DFT results

Ga₂Pt₃Mg₂ in R-3m, substitutional In on the Ga site (In_Ga), 1 in 14
functional: HISS
density of states within about 0.4 eV of the Fermi energy: 0.187 states/eV per atom

K2TiRuO6 in Fm-3m
functional: HSE12s
density of states within about 0.4 eV of the Fermi energy: 0.386 states/eV per atom